DFT results

With HISS, we obtain for an extra F atom at the dangling bond of a Si atom bound to three C atoms in the vicinity of the SiO₂/4H-SiC(11-20) interface (0.8 Å into the 4H-SiC from interface 1) (remark: one site in one model; shallow levels aren't counted; a lower structure may be missing) a most stable defect charge state at the valence-band edge of 4H-SiC of 2 e and a stable defect charge in the n-type limit (EF = E_CBM) of 4H-SiC of 0.00 e.
With TASK, we obtain for interstitial H near the interface of Al2O3 on 4H-SiC(0001) (5.2 Å into the 4H-SiC from interface 1, the Si face, (0001), of 4H-SiC against Al2O3, bonded to 1 C + 1 Si at charge +1, bonded to 4 Si at charge -1) (remark: one site in one model; shallow levels aren't counted) a most stable defect charge state at the valence-band edge of 4H-SiC of 1 e and a stable defect charge in the n-type limit (EF = E_CBM) of 4H-SiC of -1 e.